Formula & Symmetry & Case & Method & Remark & Result \\
\hline
β-Si$_3$N$_4$ & P6$_3$/m & interstitial O atom neighboring a missing Si atom, charge +3, spin 1/2, about C1 symmetry, nucleus: Si with 4 N at 1.71 to 1.89 Å, 2.91 Å from the atom with the most spin & HSE06 & - & atomic spin population (Voronoi partitioning) 0.011 electrons; s-projected spin magnetization within the atom's PAW sphere 0.001 electrons; p-orbital spin population in the atom's PAW sphere 0.003 electrons; atomic d spin population ρ$_d$ (PAW sphere) 0.003 electrons \\
MgO & Fm$\bar{3}$m & interstitial Co atom & r2SCAN with HSE06 band edges & a lower state may be missing; a further charge may be stable & highest stable defect charge state 3 e; q$_{min}$ (lowest stable charge state) -1 e \\
a free-standing (101) film of 8 cation layers cut from polar orthorhombic (Pca21) HfO2 & - & polar axis c, 1×2 cell, with 3 × (OH⁻ added on the positive face and H⁺ added on the negative face) per 73 Å² cell & one-shot HSE06 on r2SCAN+rVV10 orbitals and geometries & not checked against measurements; sensitive to the arrangement of H; the k-mesh can miss a band edge & electron affinity (EA) based on the bulk conduction band edge, on the face with positive polarisation charge 1.22 eV; electron affinity E$_{vac}$ − E$_C$ (bulk E$_C$, surface with negative bound polarization charge) 0.39 eV \\
interstitial O in amorphous Ga2O3 & - & at a site where it rests at charge 0 as a peroxide ion, with O bonded to Ga at 1.95 Å, Ga at 2.10 Å, and O bonded to Ga at 1.93 Å, Ga at 2.01 Å & HSE06 & a learned potential made the glass; not checked against measurements, and a related check on crystals missed; a single hole may be bound too weakly; one site in one model & effective U of the defect 0.01 eV \\
compacted amorphous SiO$_2$ & - & one HCl molecule & r2SCAN+rVV10 & not checked against measurements; the glass is a bond-switching model; for the intact gas, which may also react with the glass; in some cells the top is approximate, as no saddle converged & permeation energy barrier ΔE$_{perm}$ (top of the easiest pathway through the glass, with the free gas as zero), median value for 5 cells 2.24 eV; permeation barrier including zero-point energy, from the gas phase to the top of the easiest path through the glass (median over 5 cells) 2.32 eV; median diffusion activation energy E$_D$ (5 cells, maximum along the most favourable pathway through the glass, measured from the most stable site) 2.25 eV; diffusion activation barrier E$_D$ with zero-point vibrational energy (deepest well to the highest point on the easiest path through the amorphous matrix, median for 5 cells) 2.28 eV \\
Si(111), with one CH3 on each top Si atom & - & etch step (*Si)3Si(CH3) + H2O(g) → (*Si)3Si(OH) + CH4(g) (H2O replacing CH3), simulation cell with a 1.15 nm² cross-section parallel to the surface & transition-state theory on RPBE//r2SCAN+rVV10 & r2SCAN+rVV10 missed its lab check on barriers & log10 of the rate of passing over the activation barrier in s⁻¹ per available site, gas reactant at 1 Torr, 25 °C -52.4; log10 of the rate of passing over the activation barrier in s⁻¹ per available site, gas reactant at 1 Torr, 250 °C -29.0; log10 of the rate of passing over the activation barrier in s⁻¹ per available site, gas reactant at 1 Torr, 600 °C -16.5 \\
reaction SiCH3* + H* → CH4* + Si* on Ru/Si-terminated CsCl-type RuSi(110) & - & - & harmonic transition-state theory on optB88-vdW//rev-vdW-DF2 & the same calculation in rev-vdW-DF2 missed its lab check on barriers & log10 of the site-normalized forward rate constant in s⁻¹ at unit coverages, 200 °C -13.2; log10 of the site-normalized forward rate constant in s⁻¹ at unit coverages, 300 °C -8.6; log10 of the site-normalized forward rate constant in s⁻¹ at unit coverages, 400 °C -5.4; log10(k$_{rev}$/s⁻¹) at 300 °C, per site at unit coverages -6.5 \\
pristine Ir(111) & - & C atom (bonded to O and Co, and to 3 Ir of the surface) of intact adsorbed CoCp(CO)2, coverage 0.98 × 10¹⁴ cm⁻² & RPBE ΔSCF on r2SCAN+rVV10 geometries & not checked against measurements; partly dissociated, with a bond stretched by over 18%; at best metastable, as a reacted form is lower & C 1s CLS (ref. C bonded to O and Co in gaseous Co(C5H5)(CO)2, work function of the adsorbate-free surface added) -2.09 eV \\
single Co adatom on 1 ML pseudomorphic W/Ta(110) & - & - & r2SCAN+rVV10 & not checked against measurements; the added element's arrangement is assumed & lowest-barrier direction's hop activation energy 0.566 eV \\
an isolated pair of neutral Pd and I atoms & - & lowest electronic state found, the interaction energy over the bare nuclei's repulsion & scalar-relativistic r2SCAN & not checked against measurements & screening function φ(0.8 Å) 0.0154; screening function φ(0.9 Å) 0.0110; screening function φ(1 Å) 0.00783; screening function φ(1.1 Å) 0.00547; screening function φ(1.2 Å) 0.00378; screening function φ(1.3 Å) 0.00261 \\
the gas-phase dissociation Nb(vinyl)F4⁻ → NbF4 + C2H3⁻ & - & - & ωB97M-V//ωB97X-D3(BJ) & not checked against measurements & ΔE$_{diss}$(0 K) 3.81 eV \\
In-Ga-Zn oxide (amorphous, 2:3:1 metal atomic ratio) & - & O atom (bonded to 3 Ga at 1.83 to 1.87 Å), pristine, quenched model 2 & r2SCAN & such values missed their lab check; a learned potential made the glass & ¹⁷O quadrupolar coupling constant C_Q 6.42 MHz; quadrupole asymmetry parameter η 0.36 \\
the gas-phase reaction SiH2(NH2Me) → SiH2 + MeNH2 & - & - & PBE0-D3(BJ) & not checked against measurements & DH_298 (bond dissociation enthalpy) 141.9 kJ/mol; reaction entropy ΔS$_r$ (298 K, 1 bar) 145 J/(mol K) \\
PbS & Fm$\bar{3}$m & cleavage fracture on (100) planes, lead and sulfur in the top layer of each fracture surface, split between planes spaced 2.99 Å apart & PBEsol on rescaled r2SCAN geometries & not checked against measurements & rigid decohesion energy (sum over both surfaces, no relaxation) 0.648 J m-2; peak cohesive stress in unrelaxed cleavage, approximated by the stress at r2SCAN's peak-stress opening 5.25 GPa \\
clean C54-TiSi$_2$(001) & - & reaction BuSH → C4H9S* + H* (by C-H scission; BuSH = butanethiol), 1.57 nm² surface unit cell, gas-phase pressure of 10 Pa & transition-state theory on r2SCAN+rVV10 & this method missed its lab check on sticking probabilities; assumes that the H is carried off; other bonds change too; the slab has a lower form; with estimated vibrations & base-10 logarithm of the per-site net rate in s⁻¹ at 150 °C, assuming no competing reactions 1.7; base-10 logarithm of the per-site net rate in s⁻¹ at 250 °C, assuming no competing reactions 3.1; base-10 logarithm of the per-site net rate in s⁻¹ at 350 °C, assuming no competing reactions 2.6; base-10 logarithm of the per-site net rate in s⁻¹ at 450 °C, assuming no competing reactions 2.1 \\
non-crystalline In-Ga oxide of metal composition In:Ga = 1:1 & - & O atom (bonded to 4 In; 3.24 Å from the defect) at an O vacancy holding one H (charge -1; as H on metal; the missing O was bonded to 3 In; nearest metals In at 1.6 Å, In at 2.1 Å, Ga at 3.1 Å, In at 3.5 Å and In at 3.6 Å) & r2SCAN & not checked against measurements; a learned potential made the glass; it may ionize in a larger cell; metals trap two of the electrons, and in HSE06 such forms are almost never as stable as charge +1; without the cell's charged background, about 0.2 eV higher per unit of positive charge; with the core hole its sign may differ & initial-state contribution to the O 1s binding energy shift from the average over O atoms in the defect-free film -0.24 eV; change in the atom's initial-state O 1s binding energy on introducing the defect -0.30 eV \\